| Crystal | Case | Method | Remark | q (stable for all E_F in the 4H-SiC gap) [e] |
|---|---|---|---|---|
| Si dangling bond (backed by three C) with added NH2 near the interface of SiO2 on the polar faces of 4H-SiC | 0.8 Å into the 4H-SiC from its (0001) silicon-face interface with SiO2 (interface 1) | HSE | one site in one model; shallow levels aren't counted; a lower structure may be missing; the passivant also bonds to other atoms | 0.00 |